* CoCl2 (10-14), reaction CoBr2* → Co vacancy + CoBr2(g) at a top Co atom (originally bonded to 5 Cl), 1.49 nm² surface cell: ωB97M-V//r2SCAN+rVV10 (remark: not checked against measurements) etch product desorption energy 3.07 eV